Task: estimate the PBEsol + Landauer transport result for Mn on the Al site at the Σ3 (112)[1-10] symmetric tilt grain boundary of CsCl-type RuAl (number of solute atoms per unit GB area = 1.15 nm⁻²) (remark: the same calculation in r2SCAN missed its lab check on pure metals' clean boundaries; what a magnetic solute adds depends strongly on the functional; the functionals differ on the solute's moment; may not be converged).
Answer: specific resistance of one spin channel alone (spin up) 1.60 fΩ m² and specific resistance of one spin channel alone (spin down) 1.37 fΩ m²

Task: estimate the DFT-LDA result for perovskite SrTiO₃ with 1 La and 1 Li both substituting for Sr per 4 formula units (most favorable arrangement found, cell and ions relaxed, space group Cm (No. 8), referred to pseudo-cubic axes a ≤ b ≤ c) (remark: not checked against measurements; the cell is polar, so this may be a frozen ferroelectric's response; omits the quantum motion that keeps real SrTiO3 non-polar; includes local shifts around the defects).
Answer: ionic polarization from formal charges 31.3 μC/cm²